Calculated properties

formula; space group; system; theory; remark; result; experimental value
CoCr2Te4; -; thin (001)-oriented layer, about 12 Å thick (on the ordered crystal's own axes), with Se for the outermost Te; MVS; -; work function 5.05 eV; -
CdHg3Se4; I-42m; Zn-on-Cd substitution, 1 in 4; HSE06; doubtful: it includes the strain energy of another functional's geometry; substitution energy E_sub -0.15 eV; -
Hf2W10Mo9C21; P31m; close pair; PBEsol; doubtful; pair association energy (negative favors association) 0.157 eV; -
Cr2RhN; P-6m2; neutral Cr vacancy, 36-atom cell, from the pure elements; SOGGA; doubtful: it includes the strain energy of another functional's geometry; E_f 2.87 eV; -
Ti6BP2; P-62m; neutral Ti vacancy (12-fold site), 27-atom cell; r2SCAN; -; "mean outward relaxation of the nearest neighbours around the defect -0.008 Å; largest displacement magnitude among host-lattice atoms 0.053 Å"; -
MnZrS3(100); P2_1/m; 13.9 Å film; HLE17; -; work function 6.39 eV; -
Cs2SrSn2Se4; C2/m; -; PBEsol; -; minimum optical phonon frequency ω_min at the Γ point (imaginary modes negative) 28.31 cm-1; -
CoFePtNi; P2/m; -; PBEsol; -; "lattice constant a 4.436 Å; cell length b 2.598 Å; lattice constant c 4.458 Å; ρ_calc 12.70 g/cm3; average nearest-neighbor distance 2.541 Å; mean nearest-neighbour (NN) distance of platinum for a coordination number of 12 2.573 Å"; -
TiSnNbS6; Cm; Bi-on-Sn substitution, 25% Bi; LDA; -; electronic density of states near the Fermi level (within about 0.4 eV) 0.330 states/eV per atom; -
ScSbSe3; P2_1/m; 2D sheet, 2 layers; r²SCAN+D3(BJ); -; electron affinity (EA) 4.57 eV; -
IrSn4; P4/nbm; -; PBEsol; without LO-TO splitting; highest phonon wavenumber at q = 0 (without LO–TO splitting) 164 cm-1; -
La2GaTe(11-20); R-3m; 8.6 Å film; r²SCAN+SOC; -; calculated energy gap 0.00 eV; -
Cs2VCl4Br2; I4/mmm; -; MACE-MPA-0 (machine-learned potential); -; minimum optical phonon frequency ω_min at the Γ point (imaginary modes negative) 26.53 cm-1; -
Sc2NiAl8; P4/mmm; neutral Ni interstitial, 44-atom cell; r2SCAN; -; electronic density of states near the Fermi level (within about 0.4 eV) 0.326 states/eV per atom; -
Zr8Ni; I4/mmm; -; PBEsol; -; volume per atom 20.5 A^3/atom; -
TiMo3Se7Te; P1; neutral Mo antisite on the Se site (site 2 of 7), 24-atom cell, from the pure elements; rVV10; doubtful: the cells may differ in a second way, such as a distortion that only some of them made, so their differences needn't come from the stated change; E_f 3.67 eV; -
BaSrAu4; -; (100) film, about 7 Å thick ({11-20} on the underlying hexagonal axes), with Cu for the outermost Au; HSE06; -; work function 2.87 eV; -
CrAlSe3; P2_1/m; 2D sheet, 2 layers; HISS; doubtful; electron band mass 0.97 m_e; -
Ge4Si11C; Cm; neutral Ge vacancy (site 2 of 4), 32-atom cell, from the pure elements; PET-MAD-S 1.6 (machine-learned potential); -; E_f 2.94 eV; -
BaAu2InSn; -; thin (100)-oriented layer, about 9 Å thick, with Pd for the outermost Au; PBEsol; -; "average nearest-neighbor distance 2.824 Å; thickness t measured between outermost atomic centres 7.121 Å; nearest-neighbour distance from a substitution site to the rest of the slab 2.610 Å"; -
Mg2YPd4Al; R-3m; La-on-Y substitution, 1 in 4; MS-PBEl; -; electronic density of states near the Fermi level (within about 0.4 eV) 0.411 states/eV per atom; -
GeTe; P212121; sheet, 1 layer; r²SCAN+rVV10; -; electron affinity (EA) 3.59 eV; GeTe (R3m): electron affinity 4.2 eV (2e+20 carriers per cm³, from Al-Al2O3-GeTe junction, tunnelling)
Mg2Ga2S2Se3; P-3m1; sheet, 1 layer; TM; -; harmonic mean of the directional hole effective masses 0.394 m_e; -
Ba4Au2AsP; P2/m; Te-on-P substitution, 1 in 4; r²SCAN+D3(BJ); -; substitution energy E_sub -1.35 eV; -
BaIn6Al2; P4/mmm; -; PBEsol; -; "electronic density of states near the Fermi level (within about 0.4 eV) 0.516 states/eV per atom; highest Γ-point phonon frequency of the simulation cell 307.6 cm-1"; -
MgPt2Ga; P4/mmm; neutral Mg antisite on the Pt site, 32-atom cell, from the pure elements; r²SCAN+SOC; doubtful: it includes the strain energy of another functional's geometry; E_f 1.36 eV; -
La2AuGa7; P-4m2; Cu substituting for Au, 1 in 4; r2SCAN; -; electronic density of states near the Fermi level (within about 0.4 eV) 0.274 states/eV per atom; -
Al2CS; P-4m2; Hg substituting for Al, 1 in 16; r2SCAN; -; "lattice constant a 3.461 Å; lattice constant c 5.184 Å; average distance from the impurity site to the 2 nearest atoms 2.272 Å; change in cell volume per atom 2.390 %"; -
Pt2CuAl; P4/mmm; Sc substituting for Pt, 1 in 16; r2SCAN; -; "lattice constant a 3.974 Å; lattice constant c 3.540 Å; average distance from the impurity site to the 12 nearest atoms 2.765 Å; change in cell volume per atom 1.626 %"; -
TlInF3; C2/m; (010) surface, 8.7 Å film; PBEsol; -; E_surf 0.26 J/m^2; -
V5Ir(010); Cmmm; 6.2 Å film; HSE06; -; electronic density of states near the Fermi level (within about 0.2 eV) 0.856 states/eV per atom; -
Ni2AgSi; P4/mmm; -; SevenNet-l3i5 (machine-learned potential); without LO-TO splitting; highest phonon wavenumber at q = 0 (without LO–TO splitting) 340 cm-1; -